## Sr9In3O2 (P-3m1)
hybrid DFT (HSE06) results
electronic DOS in a window of about ±0.4 eV centered on the Fermi energy: 0.692 states/eV per atom